r2SCAN with semicore states gives a Ga atom (bonded to 4 O at 1.83 to 1.85 Å) (the higher in coupling of 2 such) in amorphous Ga-Zn mixed oxide with a molar Ga-to-Zn ratio of 5:1 (quenched structure 6, no defects) (remark: such values missed their lab check; a learned potential made the glass; the sign means little, as η is near 1) a ⁷¹Ga NMR quadrupolar coupling parameter C_Q of -16.2 MHz. LAK on r2SCAN geometries gives a Ga atom (bonded to 5 O; 3.65 Å from the defect) at an O vacancy holding one H (charge +1; as H on metal; the missing O was bonded to 3 Ga; nearest metals Ga at 1.5 Å, Ga at 1.9 Å, Ga at 3.4 Å, Ga at 3.6 Å and Ga at 3.6 Å) in amorphous In-Ga mixed oxide with a molar In-to-Ga ratio of 1:5 (remark: such values missed their lab check; a learned potential made the glass; includes a lasting rearrangement of the glass) a ⁷¹Ga NMR quadrupolar coupling parameter C_Q of 17.6 MHz. LAK on r2SCAN geometries predicts that a Ga atom (bonded to 5 O; 3.23 Å from the defect) at an O vacancy with one H 3.0 Å away (charge -1; as H on metal; the missing O was bonded to 3 Ga; the metals nearest to the vacant site are Ga at 1.0 Å, Ga at 1.8 Å, Ga at 2.5 Å, Ga at 3.0 Å and Ga at 3.2 Å) in non-crystalline Ga2O3 (remark: such values missed their lab check; a learned potential made the glass; metals trap two of the electrons; includes a lasting rearrangement of the glass) has a ⁷¹Ga NMR quadrupolar coupling parameter C_Q of -12.9 MHz. LAK on r2SCAN geometries predicts that a Ga atom (neighbours O at 1.84, 1.90, 1.96 and 1.96 Å; H at 1.70 Å; nearest metal Ga at 3.20 Å; 1.7 Å from the defect) at interstitial H (charge -1; as H on metal; nearest metals Ga at 1.7 Å, Ga at 1.8 Å, Ga at 2.7 Å, Ga at 2.9 Å and Zn at 3.2 Å) in amorphous In-Ga-Zn oxide (In:Ga:Zn = 1:4:1) (remark: such values missed their lab check; a learned potential made the glass; usually not the lowest form at this charge) has a ⁷¹Ga NMR quadrupolar coupling parameter C_Q of 15.3 MHz and an asymmetry parameter η of the electric field gradient tensor of 0.44. r2SCAN with semicore states predicts that a Ga atom (bonded to 4 O at 1.82 to 1.88 Å) in amorphous In-Ga oxide (In:Ga = 1:1) (defect-free, quenched sample 5) (remark: such values missed their lab check; a learned potential made the glass) has a ⁷¹Ga NMR quadrupolar coupling parameter C_Q of 36.7 MHz. LAK on r2SCAN geometries predicts that a Ga atom (bonded to 5 O; 3.97 Å from the defect) at an O vacancy with one H 2.4 Å away (charge -1; as H on metal; the missing O was bonded to 2 In, 1 Ga and 1 Zn; the metals nearest to the vacant site are In at 1.7 Å, Ga at 1.9 Å, Zn at 2.3 Å, In at 2.6 Å and Zn at 3.4 Å) in amorphous In-Ga-Zn oxide (In:Ga:Zn = 1:3:6) (remark: such values missed their lab check; a learned potential made the glass; it may ionize in a larger cell; metals trap two of the electrons, and in HSE06 such forms are almost never as stable as charge +1) has a ⁷¹Ga NMR quadrupolar coupling parameter C_Q of 23.6 MHz. HSE06 on r2SCAN geometries gives a Ga atom (bonded to 4 O; 2.79 Å from the defect) at an O vacancy (charge +2; the missing O was bonded to 1 Ga and 2 Zn; nearest metals Zn at 2.5 Å, Zn at 2.5 Å, Ga at 2.8 Å, Ga at 3.1 Å and Ga at 3.4 Å) in amorphous Ga-Zn mixed oxide with a molar Ga-to-Zn ratio of 1:1 (remark: such values missed their lab check; a learned potential made the glass; includes a lasting rearrangement of the glass) a ⁷¹Ga NMR quadrupolar coupling parameter C_Q of -20.2 MHz. LAK on r2SCAN geometries predicts that a Ga atom (bonded to 4 O; 3.17 Å from the defect) at interstitial H (charge +1; as a hydroxyl; nearest metals In at 2.5 Å, Zn at 2.5 Å, Zn at 2.8 Å, In at 2.9 Å and In at 3.0 Å) in amorphous multicomponent oxide with In, Ga and Zn cations in a mole ratio of 3:2:1 (remark: such values missed their lab check; a learned potential made the glass) has a ⁷¹Ga NMR quadrupolar coupling parameter C_Q of 16.2 MHz.